According to ωB97M-V/SMD//B3LYP-D4, the OH⁻-induced splitting of the Si–N bond of the water-solvated silicon nitride cluster Si(NH₂)₂F-NHSiH₃ (2 additional explicit water molecules, 1 M etchant, associative mechanism) (remark: this method missed its lab check) has an electronic energy of the product complex relative to the separated reactants of -93.8 kJ/mol. At the ωB97M-V/SMD//B3LYP-D4 level, the aqueous cleavage of the Si-O bond of Si(OH)3-OSn(OH)3 (a cluster model of a silicate of Sn) by acid hydrolysis with H3O⁺ (3 further explicit waters, etchant at 1 mol/L, associative path) (remark: this method missed its lab check; includes the metal's uptake of water; the metal may hold too few waters; forms with a further bridge, which can be much lower, were left out) shows an electronic energy of the product complex relative to the separated reactants of -109.1 kJ/mol. At the ωB97M-V/SMD//B3LYP-D4 level, the H₃PO₄-induced splitting of the Si–N bond in a water-solvated silicon nitride cluster (Si(NH₂)₂F-NHSiH₃) (1 further explicit water, etchant at 1 mol/L, associative path) (remark: this method missed its lab check) shows an electronic energy of the product complex relative to the separated reactants of -177.5 kJ/mol. According to ωB97M-V/SMD//B3LYP-D4, the H₃PO₄-induced splitting of the Si–N bond in a water-solvated silicon nitride cluster (SiF₃-N(SiH₃)₂) (3 additional explicit water molecules, 1 M etchant, associative mechanism) (remark: this method missed its lab check) has an electronic energy of the product complex relative to the separated reactants of -83.5 kJ/mol. According to ωB97M-V/SMD//B3LYP-D4, the aqueous cleavage of the Si-N bond of Si(NH2)2(OH)-NHSiH3 (a cluster model of silicon nitride) by two HF (3 further explicit waters, etchant at 1 mol/L, its parts already together, associative path) (remark: this method missed its lab check) has an electronic energy of the product complex relative to the separated reactants of -220.3 kJ/mol. At the ωB97M-V/SMD//B3LYP-D4 level, aqueous-phase scission of the silicon–oxygen bond in Si(OSiH₃)₂(OH)-OSiH₃ (a molecular model for SiO₂) by H₂O₂ (whose oxygen–oxygen bond stays intact) (3 additional explicit water molecules, 1 M etchant, associative mechanism) (remark: this method missed its lab check) shows an electronic energy of the product complex relative to the separated reactants of -15.8 kJ/mol. According to ωB97M-V/SMD//B3LYP-D4, aqueous-phase scission of the silicon–germanium bond in Si(GeH₃)(OH)₂-GeH₃ (a molecular model for SiGe) by H₃PO₄ (3 additional explicit water molecules, 1 M etchant, associative mechanism) (remark: this method missed its lab check) has an electronic energy of the product complex relative to the separated reactants of -141.7 kJ/mol. At the ωB97M-V/SMD//B3LYP-D4 level, the aqueous cleavage of the Si-O bond of SiF3-OPO(OH)2 (a cluster model of phosphosilicate glass) by HF with H3O⁺ (3 additional explicit water molecules, 1 M preassociated etchant, associative pathway) (remark: this method missed its lab check) shows an electronic energy of the product complex relative to the separated reactants of -90.5 kJ/mol. At the ωB97M-V/SMD//B3LYP-D4 level, the aqueous cleavage of the Si-N bond of Si(OH)3-NH2 (a cluster model of silicon nitride) by water (4 further explicit waters, in pure water, associative path) (remark: this method missed its lab check) shows an electronic energy of the product complex relative to the separated reactants of -94.6 kJ/mol. According to ωB97M-V/SMD//B3LYP-D4, F⁻-induced Si–N bond scission in Si(NH₂)₃-NHSiH₃ (a cluster representing silicon nitride) in water (3 additional explicit water molecules, 1 M etchant, associative mechanism) (remark: this method missed its lab check) has an electronic energy of the product complex relative to the separated reactants of -56.9 kJ/mol. According to ωB97M-V/SMD//B3LYP-D4, the aqueous oxidation of the Si-As bond of SiH2(OH)-AsH2 (a cluster model of arsenic-doped silicon) by peracetic acid (reactants plus 3 explicit H2O, etchant conc. 1 M, multistep oxidative route) (remark: this method missed its lab check) has an electronic energy of the product complex relative to the separated reactants of -437.7 kJ/mol. At the ωB97M-V/SMD//B3LYP-D4 level, the aqueous cleavage of the Si-Si bond of SiH2(OH)-Si(SiH3)3 (a cluster model of silicon) by OH⁻ (3 further explicit waters, etchant at 1 mol/L, associative path) (remark: this method missed its lab check) shows an electronic energy of the product complex relative to the separated reactants of -162.5 kJ/mol.